Computed values

r2SCAN+rVV10 gives tetrakis(dimethylamido)hafnium adsorbed on a full inhibitor layer of (dimethylamino)trimethylsilane (bound by SiMe3(NMe2) → SiC5H14N* + ½ H2; 1.9 per nm²), less one molecule per cell, on distorted cubic TaN(100), bare (1.54 nm² supercell) (remark: the ideal slab's distortion is peculiar to this cell) a shortest distance from the molecule's N to the surface's Ta of 2.24 Å, a shortest distance from the molecule's Hf to the surface's N of 2.26 Å, a height of the precursor's Hf above the undisturbed layer's top heavy atom of -1.8 Å and a net Bader charge of the adsorbed molecule of -0.07 e.